DFT results

Within r²SCAN, CrMn2GeSe6 (R3) is found to have a 11 component of the elastic stiffness tensor in Voigt notation of 112 GPa, a 12 component of the elastic stiffness tensor in Voigt notation of 47.8 GPa, a 13 component of the elastic stiffness tensor in Voigt notation of 49.6 GPa, a 33 component of the elastic stiffness tensor in Voigt notation of 101 GPa, a 44 component of the elastic stiffness tensor in Voigt notation of 31.0 GPa and a 14 component of the elastic stiffness tensor in Voigt notation of -4.9 GPa.

Fe3Ta2Ge (P63/mmc) was studied in r²SCAN, where its 11 component of the elastic stiffness tensor in Voigt notation equals 379 GPa, its 12 component of the elastic stiffness tensor in Voigt notation equals 133 GPa, its 13 component of the elastic stiffness tensor in Voigt notation equals 99.1 GPa, its 33 component of the elastic stiffness tensor in Voigt notation equals 317 GPa and its 44 component of the elastic stiffness tensor in Voigt notation equals 82.4 GPa.

Within r2SCAN+rVV10, C5H4N2O4Zn (P21/c) is found to have a 44 component of the elastic stiffness tensor in Voigt notation of 10.8 GPa, a 55 component of the elastic stiffness tensor in Voigt notation of 9.0 GPa, a 66 component of the elastic stiffness tensor in Voigt notation of 19.2 GPa, a 15 component of the elastic stiffness tensor in Voigt notation of 1.6 GPa, a 25 component of the elastic stiffness tensor in Voigt notation of -5.5 GPa and a 35 component of the elastic stiffness tensor in Voigt notation of 1.3 GPa.

Within r²SCAN, Ga4Nb3Zr2 (P21/c) is found to have a 46 component of the elastic stiffness tensor in Voigt notation of 0.2 GPa.

TaV5C6 (C2/m) was studied in r²SCAN, where its 44 component of the elastic stiffness tensor in Voigt notation equals 237 GPa, its 55 component of the elastic stiffness tensor in Voigt notation equals 235 GPa, its 66 component of the elastic stiffness tensor in Voigt notation equals 215 GPa, its 15 component of the elastic stiffness tensor in Voigt notation equals -23.0 GPa, its 25 component of the elastic stiffness tensor in Voigt notation equals 13.5 GPa and its 35 component of the elastic stiffness tensor in Voigt notation equals 1.6 GPa.

Sc3ZrRu (C2/m) was studied in r²SCAN, where its 46 component of the elastic stiffness tensor in Voigt notation equals -7.7 GPa.

Within r2SCAN+rVV10, Bi2Sn2Hg (C2/m) is found to have a 44 component of the elastic stiffness tensor in Voigt notation of 19.0 GPa, a 55 component of the elastic stiffness tensor in Voigt notation of 31.5 GPa, a 66 component of the elastic stiffness tensor in Voigt notation of 21.3 GPa, a 15 component of the elastic stiffness tensor in Voigt notation of 1.7 GPa, a 25 component of the elastic stiffness tensor in Voigt notation of -19.5 GPa and a 35 component of the elastic stiffness tensor in Voigt notation of 13.5 GPa.

VSc2ZnO6 (P1) was studied in r2SCAN+U, where its 24 component of the elastic stiffness tensor in Voigt notation equals 20.5 GPa, its 25 component of the elastic stiffness tensor in Voigt notation equals -16.8 GPa, its 26 component of the elastic stiffness tensor in Voigt notation equals 0.4 GPa, its 34 component of the elastic stiffness tensor in Voigt notation equals 6.3 GPa, its 35 component of the elastic stiffness tensor in Voigt notation equals -16.3 GPa and its 36 component of the elastic stiffness tensor in Voigt notation equals -2.4 GPa.

KCu3O10As2 (C2/m) was studied in r²SCAN, where its 46 component of the elastic stiffness tensor in Voigt notation equals 9.6 GPa.

BaSc2(SeO3)4 (P-1) was studied in r²SCAN, where its 11 component of the elastic stiffness tensor in Voigt notation equals 111 GPa, its 12 component of the elastic stiffness tensor in Voigt notation equals 24.3 GPa, its 13 component of the elastic stiffness tensor in Voigt notation equals 37.2 GPa, its 22 component of the elastic stiffness tensor in Voigt notation equals 54.3 GPa, its 23 component of the elastic stiffness tensor in Voigt notation equals 27.9 GPa and its 33 component of the elastic stiffness tensor in Voigt notation equals 85.9 GPa.

SrPd2In5 (Immm) was studied in r²SCAN, where its 11 component of the elastic stiffness tensor in Voigt notation equals 95.8 GPa, its 12 component of the elastic stiffness tensor in Voigt notation equals 50.4 GPa, its 13 component of the elastic stiffness tensor in Voigt notation equals 34.9 GPa, its 22 component of the elastic stiffness tensor in Voigt notation equals 115 GPa, its 23 component of the elastic stiffness tensor in Voigt notation equals 59.6 GPa and its 33 component of the elastic stiffness tensor in Voigt notation equals 102 GPa.

In2Sr3Ge4 (C2/m) was studied in r²SCAN, where its 44 component of the elastic stiffness tensor in Voigt notation equals 21.8 GPa, its 55 component of the elastic stiffness tensor in Voigt notation equals 28.7 GPa, its 66 component of the elastic stiffness tensor in Voigt notation equals 39.5 GPa, its 15 component of the elastic stiffness tensor in Voigt notation equals -0.8 GPa, its 25 component of the elastic stiffness tensor in Voigt notation equals -5.9 GPa and its 35 component of the elastic stiffness tensor in Voigt notation equals -1.8 GPa.